DFT results

1. AlPtRuTi (space group P4mm, #99): PET-OMat-S (machine-learned potential) elastic constant C44 83.63 GPa, Poisson's ratio (Hill average) 0.324, longitudinal speed of sound in a polycrystal 5.349 km/s, transverse speed of sound in a polycrystal 2.730 km/s, elastic Debye temperature 371.7 K
2. K2Hg2AsSb (space group P3m1): DFT (PBEsol) elastic constant C44 10.31 GPa, Poisson's ratio (Hill average) 0.238, longitudinal speed of sound in a polycrystal 2.808 km/s, transverse speed of sound in a polycrystal 1.645 km/s, elastic Debye temperature 171.7 K
3. ZrGeO4 (space group I41/amd): HSE06 hybrid DFT elastic constant C44 93.33 GPa, Poisson's ratio (Hill average) 0.313, longitudinal speed of sound in a polycrystal 7.909 km/s, transverse speed of sound in a polycrystal 4.129 km/s, elastic Debye temperature 605.8 K
4. FrLuS2 (space group P6_3/mmc, #194): PET-MAD-S 1.6 (machine-learned potential) elastic constant C44 17.71 GPa, Poisson's ratio (Hill average) 0.262, longitudinal speed of sound in a polycrystal 3.412 km/s, transverse speed of sound in a polycrystal 1.937 km/s, elastic Debye temperature 209.5 K